formula & symmetry & system & theory & remark & result \\
\hline
(21-34) twin interface in WC-type MoP & - & - & DFT (r2SCAN) & not checked against measurements & grain boundary energy (γ_gb) 1.848 J/m²; excess volume per unit area 0.31 Å \\
wurtzite GaN alloyed with Be and Si at 12.5% and 12.5% of the cation sites, respectively & - & stress-free, one quasi-random Ga36Be6Si6N48 cell & hybrid DFT (HSE06) & not checked against measurements & longitudinal acoustic velocity along c (open circuit) 8.42 km/s \\
a-Ta2O5 (4.7 OH/nm²) & - & reaction O-H* + MoCl5 → O-MoCl4* + HCl at a full inhibitor layer of ethanol (bound by EtOH + OH* → C2H5O* + H2O; 4.7 per nm²), less one molecule per cell,, 1.27 nm² cell & rev-vdW-DF2//r2SCAN+rVV10 & not checked against measurements; a surface atom is drawn up, over an unknown barrier; one patch of a glass that a learned potential made; the slab has a lower form; the top may be a constrained point on the way into the layer & apparent barrier (transition state vs. separated reactants) -0.05 eV; change in transition-state energy due to the inhibitor (inhibited − uninhibited, most favorable site on each) 1.90 eV \\
ZrO2 & P42/nmc, #137 & interstitial C, in the growth that favours it most, with chemical potentials relative to the elements of 0 eV for C & r2SCAN with HSE06 band edges & a lower state may be missing; not checked against measurements & formation energy in the +4 charge state with the Fermi level at the valence band maximum -8.38 eV; formation energy in the +3 charge state with the Fermi level at the valence band maximum -4.12 eV; formation energy in the +2 charge state with the Fermi level at the valence band maximum -1.30 eV; formation energy in the +1 charge state with the Fermi level at the valence band maximum 2.65 eV; formation energy in the 0 charge state with the Fermi level at the valence band maximum 6.32 eV; formation energy with the Fermi level at midgap 3.04 eV \\
p-OSG (SiCOH) with 2 CH3 per 3 Si (cell composition Si27C18O45H54) & - & reaction Si-CH3 + NH3 → Si-NH2 + CH4 of one molecule with one Si-CH3 bond, at one 1.83 Å bond picked as typical, with the attacked Si bonded to 3 O and 1 C, and the leaving C to 3 H and 1 Si at angles of 110°, 110° and 112° to the bond, with the molecule beside it, before it reacts & r2SCAN+rVV10 & the glass is a bond-switching model & separation between the Si under attack and the departing C 1.83 Å; distance between the attacked Si and the N of the molecule 4.31 Å; distance between the N of the molecule and the transferred H 1.02 Å; distance between the leaving C and the transferred H 4.41 Å \\
a-HfO2 (6.7 OH/nm²) with 0.8 HCl/nm² adsorbed & - & 1.20 nm² cell & RPBE//r2SCAN+rVV10 & a rebuilt layer, which a real surface needn't reach; one patch of a glass that a learned potential made & modification-induced vacuum level shift, measured against the potential deep inside the slab 0.29 eV \\
reaction Ti(CH3CH(CH2)CH3)CpCl2* + H* → TiCpCl2* + CH3CH(CH3)CH3* on Al-terminated γ-TiAl(110) & - & - & optB88-vdW//rev-vdW-DF2 & this method puts whole depositions too far uphill & Δ_rE for separately adsorbed species -0.86 eV \\
OH⁻ attack on SiH3-F in water leading to Si–F cleavage & - & 3 further explicit waters, etchant at 1 mol/L, associative path & ωB97M-V/SMD//B3LYP-D4 & this method missed its lab check; the change with temperature is unreliable; rough, as its top isn't a saddle & free energy of activation ΔG_act (80 °C, max. rise from reactants or any prior minimum) 38.2 kJ/mol; decadic logarithm of the Eyring–Polanyi rate per bond in s⁻¹ at 80 °C with etchant at 1 mol dm⁻³ 7.2 \\
CaPtSn & Pnma, #62 & r2SCAN structure, axes b < a < c & LAK & - & ballistic conductance per unit area across the (111) plane 0.392 ×10¹⁵ S/m² \\
SiHI3 on the Si-terminated (110) surface of Mo5Si3 & - & - & r2SCAN+rVV10//rev-vdW-DF2 & the same calculation in rev-vdW-DF2 missed its lab check & energy of adsorption (negative = exothermic) -0.90 eV; formation energy (gas-phase references: HI, SiH4, H2) -3.00 eV \\
Si & Fd-3m & recoiling Si atom, bonded to 4 Si, 144-atom cell at 0 K, kicked along [1 -0.62 0.12], 43° from pointing at a bonded neighbour, on a line that passes 1.0 Å from the Si atom 3.7 Å ahead, one trajectory after a recoil of 17.2 eV & r2SCAN molecular dynamics & - & PE at 37.35 fs, referenced to the perfect lattice 10.93 eV; PE at 55.55 fs, referenced to the perfect lattice 11.57 eV \\
the reaction Zn(C2H5)(dmap)* → Zn(C2H5)* + dmap* on Cu(111) & - & dmap: 1-dimethylamino-2-propoxide & harmonic transition-state theory on rev-vdW-DF2 & this method missed its lab check on barriers; DFT didn't follow the whole path & log₁₀ of the forward rate constant k_f (s⁻¹) at 200 °C 9.6; log₁₀ of the forward rate constant k_f (s⁻¹) at 300 °C 10.1; log₁₀ of the forward rate constant k_f (s⁻¹) at 400 °C 10.5; log10 of the site-normalized backward rate constant in s⁻¹ at unit coverages, 300 °C 8.3; log10 of the reactive sticking coefficient at 300 °C 0.0 \\
HCl on the bare Y2O3(111) surface, bixbyite structure & - & coverage 0.52 per nm², reacted: split into Cl (on Y) and H (on O), 1 Cl-H bond opened & RPBE-D3//r2SCAN+rVV10 & not checked against measurements; other products may be lower & ΔE_ads, reactive, from the gas phase (exothermic < 0) -3.06 eV \\
bare wz-ZnO(10-10) & - & reaction ZnCl2(NH3)* + NH3(g) → ZnCl2(NH3)2* at a top Zn atom (originally bonded to 3 O), 1.34 nm² cell & rev-vdW-DF2//r2SCAN+rVV10 & not checked against measurements; a state may be metastable & reaction energy of the ligand's uptake -1.18 eV \\
free-standing h-BN monolayer with an B adatom & - & - & hybrid DFT (HSE06) & not checked against measurements & E_f (q = 0) vs. α-B 5.74 eV; E^f(q = 0) at the B-rich limit 5.74 eV; E^f(q = 0) at the N-rich limit 8.41 eV \\
reaction Mo((CH3)3CN)2(N(CH3)2)2* → Mo((CH3)3CN)2(N(CH3)2)* + N(CH3)2* on Si-terminated Mo3Si(110) & - & - & optB88-vdW//rev-vdW-DF2 & this method puts whole depositions too far uphill & Δ_rE for separately adsorbed species -0.71 eV \\
a-In–Ga–Zn–O with cation ratio In:Ga:Zn = 2:2:1 & - & Ga atom (bonded to 5 O; 3.86 Å from the defect) at interstitial H (charge -1; as H on metal; nearest metals In at 1.7 Å, In at 3.1 Å, In at 3.2 Å, Ga at 3.4 Å and Ga at 3.5 Å) & DFT (r2SCAN) & not checked against measurements; a learned potential made the glass; usually not the lowest form at this charge; includes a lasting rearrangement of the glass; without the cell's charged background, about 0.2 eV higher per unit of positive charge; with the core hole its sign may differ & Ga 1s XPS binding energy shift (initial-state approximation) referenced to the mean of all Ga sites in the defect-free film -0.02 eV; Ga 1s BE shift (initial state only, same atom, defective minus pristine) 0.04 eV \\
the Σ3 (22-1)/(001)[1-10] asymmetric tilt grain boundary in diamond-cubic Ge & - & - & DFT (r2SCAN) & - & maximum interstitial hole radius (hole center to nearest nucleus) 3.07 Å \\
interstitial boron impurity at a Σ5 [001](310) symmetric tilt boundary in NiAl (CsCl structure) & - & 3.86 solute atoms per nm² & PBEsol + Landauer transport & the same calculation in r2SCAN missed its lab check on pure metals' clean boundaries & Δγ_GB (specific resistance change from the clean GB) 0.256 fΩ m²; specific resistance 0.812 fΩ m²; R̄ 45.0 %; Landauer conductance per unit cross-sectional area 0.5537 ×10¹⁵ S/m² \\
cubic BAs & F-43m & interstitial P & hybrid DFT (HSE06) & a lower state may be missing; not converged with the cell's size; a charge may not be stable; this method missed its lab check & transition level ε(0/−) measured from the VBM 0.80 eV; transition level ε(0/−) measured down from the CBM 1.03 eV \\
amorphous Ga-Zn oxide (Ga:Zn = 1:1) & - & Zn atom (bonded to 4 O at 1.96 to 2.05 Å), defect-free, quenched sample 1 & LAK on r2SCAN geometries & such values missed their lab check; a learned potential made the glass & nuclear quadrupole coupling constant C_Q of ⁶⁷Zn 21.0 MHz \\
low-density a-InGaZnO4 model with ρ = 5.24 g·cm⁻³ & - & Ga atom (bonded to 4 O; to 5 O without the defect; 2.01 Å from the defect) at an O vacancy (charge +2; the missing O was bonded to 1 In, 2 Ga and 1 Zn; nearest metals Ga at 1.9 Å, Ga at 2.0 Å, Zn at 2.1 Å, In at 2.5 Å and Zn at 3.7 Å) & DFT (r2SCAN) & such values missed their lab check; a learned potential made the glass; includes a lasting rearrangement of the glass & ⁷¹Ga NMR quadrupolar coupling parameter C_Q 23.2 MHz; EFG asymmetry parameter η 0.25 \\
HfSiO4 & I41/amd & N on O's site next to interstitial H, charge +1, spin 1/2, about C1 symmetry, nucleus: O with 1 Si at 1.61 Å and 2 Hf at 2.18 to 2.26 Å, 2.54 Å from the atom with the most spin & DD-PBE0 on HSE06 geometries & this charge is never the stable one & a_iso(¹⁷O) -8.03 MHz; electron–nuclear dipolar coupling constant T for ¹⁷O (A∥ = A_iso + 2T) -7.52 MHz; quadrupolar coupling constant χ of oxygen-17 3.43 MHz; integrated spin magnetization in the atom's Voronoi volume 0.041 electrons \\
first intermediate in the aqueous cleavage of the Si-Si bond of SiH(OH)-Si on an edge of a ten-atom cage cut from silicon and capped with H, as on a (100) face (a cluster model of silicon) by OH⁻ & - & 3 further explicit waters, etchant at 1 mol/L, associative path; at this point: adduct & ωB97M-V/SMD//B3LYP-D4 & - & Wiberg bond order (WBO) of the silicon–silicon bond to the leaving group 0.68; IAO atomic charge at the Si centre 0.99 e; IAO charge q(Si) of the leaving atom -0.13 e \\